DFT results

| Formula | Symmetry | System | Method | Mean atomic volume [Å3/atom] |
|---|---|---|---|---|
| Al3B4N5As2 | Imm2 | - | DFT (r2SCAN) | 9.9 |
| HfTaSnTe6 | P3m1 | +1.5% uniaxial strain along [1-100] | rev-vdW-DF2 | 29.9 |